Q: What does r²SCAN give for Hf5S8 in R-3m?
A: The a-axis length is 7.167 Å and the unit cell dimension c is 17.75 Å.

Task: estimate the r²SCAN result for a Ru-on-In substitution (RuIn) (site 1 of 2) in bixbyite indium oxide in Ia-3 (site fraction 1/16).
Answer: a-axis length 10.12 Å, ⟨d⟩ from the doped site to its 6 NNs 2.074 Å and per-atom volume change ΔV/V0 -0.958 %

Task: estimate the r²SCAN result for intermetallic HfAg3 in P4/nmm.
Answer: a-axis length 3.219 Å and unit cell dimension c 14.30 Å

Q: What does HSE06 give for CdZn4O5 in I-4?
A: The a-axis length is 7.363 Å and the unit cell dimension c is 4.681 Å.

Q: What does r²SCAN give for In4Al2P3As3 in Pmm2?
A: The a-axis length is 4.131 Å, the b-axis length is 4.149 Å and the unit cell dimension c is 17.59 Å.

Task: estimate the r²SCAN result for the rhodium silicide RhSi2 in Cmce.
Answer: a-axis length 11.12 Å, b-axis length 5.579 Å and unit cell dimension c 5.584 Å

Task: estimate the PBEsol result for Pb2SeTe in Pmn21.
Answer: a-axis length 4.437 Å, b-axis length 12.56 Å and unit cell dimension c 4.452 Å

Task: estimate the r²SCAN result for intermetallic CaCo2Ga3 in Cmcm.
Answer: a-axis length 9.717 Å, b-axis length 7.602 Å and unit cell dimension c 5.208 Å

Q: What does r²SCAN give for Cs2Ca2PSb in P4mm?
A: The a-axis length is 5.258 Å, the unit cell dimension c is 8.540 Å, the mass per unit volume is 3.507 g/cm³, the mean nearest-neighbor separation is 3.279 Å and the mean separation ⟨d⟩ between phosphorus and its 4 closest neighbors is 2.937 Å.

Task: estimate the r²SCAN result for an O-on-As substitution (OAs) (site 7 of 8) in InAl3B4As8 in Cm (site fraction 1/24).
Answer: a-axis length 6.360 Å, b-axis length 3.668 Å, unit cell dimension c 25.11 Å, mean shortest interatomic distance from the doping site 1.427 Å and per-atom volume change ΔV/V0 -3.168 %

Q: What does PBEsol give for a Li-on-Al substitution (LiAl) in CsCl-type cobalt aluminide (site fraction 1/16)?
A: The a-axis length is 2.826 Å, the ⟨d⟩ from the doped site to its 8 NNs is 2.464 Å and the per-atom volume change ΔV/V0 is -0.461 %.

Q: What does r²SCAN give for the calcium platinum arsenide CaPtAs in Pmc21?
A: The a-axis length is 4.392 Å, the b-axis length is 8.670 Å and the unit cell dimension c is 6.712 Å.

Task: estimate the PBEsol result for an Au-on-Mn substitution (AuMn) (3-fold site) in manganese carbide Mn23C6 in Fm-3m (site fraction 1/23) (remark: doubtful).
Answer: a-axis length 10.35 Å, ⟨d⟩ from the doped site to its 3 NNs 2.297 Å and per-atom volume change ΔV/V0 3.007 %

Q: What does r²SCAN give for an O-on-N substitution (ON) in Al2NP in P-4m2 (site fraction 1/8)?
A: The a-axis length is 3.503 Å, the unit cell dimension c is 4.829 Å, the ⟨d⟩ from the doped site to its 4 NNs is 2.080 Å and the per-atom volume change ΔV/V0 is 0.090 %.

Q: What does r²SCAN give for BaSb2P in C2/m?
A: The a-axis length is 12.40 Å, the b-axis length is 8.610 Å and the unit cell dimension c is 5.352 Å.

Q: What does PBEsol give for a Ge-on-Al substitution (GeAl) (site 1 of 3) in intermetallic Ca2MgAg3Al4 in C222 (site fraction 1/12)?
A: The a-axis length is 5.877 Å, the b-axis length is 5.874 Å, the unit cell dimension c is 11.98 Å, the ⟨d⟩ from the doped site to its 8 NNs is 2.800 Å and the per-atom volume change ΔV/V0 is -0.114 %.